Computed values

- monoclinic ordered In0.2Ga0.8As [#8], (010) slab, 8.1-Å-thick slab: r2SCAN meta-GGA ionisation energy 5.20 eV
- WMoRu6 [P-3m1], neutral Mo-on-W antisite, 48-atom cell: r2SCAN meta-GGA average outward displacement of the defect's nearest neighbors -0.001 angstrom, largest host-atom relaxation distance 0.003 angstrom